Computed values

crystal & case & functional & remark & surface binding energy of the adsorbate, E$_b$ (negative if bound) [eV] \\
\hline
adsorbed Si$_2$H$_6$ on Mo(110) with preadsorbed Si at 10.7 atoms/nm² & 1.12 nm² of surface per periodic cell & rev-vdW-DF2 & this method missed its lab check on clean surfaces & -0.40 \\